{"compound": "monoclinic hafnium oxide", "space_group": "No. 14", "system": "yttrium dopant on a hafnium site adjacent to a sulfur dopant on an oxygen site, charge 0, spin 1/2, on the O site with 3 Hf at a mean 2.08 Å, about C1 symmetry, nucleus: Hf with 6 O at 2.07 to 2.19 Å and 1 S at 2.46 Å, 2.46 Å from the atom with the most spin", "method": "r2SCAN on HSE06 geometries", "remark": "this charge is never the stable one", "Voronoi spin population of the atom [electrons]": -0.002}
{"compound": "4H-silicon carbide", "system": "selenium dopant on a carbon site, 4H polytype, charge +1, spin 1/2, on the hexagonal site of C, about Cs symmetry, nucleus: C with 4 Si at 1.87 to 1.89 Å, 3.17 Å from the atom with the most spin", "method": "r2SCAN on HSE06 geometries", "Voronoi spin population of the atom [electrons]": 0.024}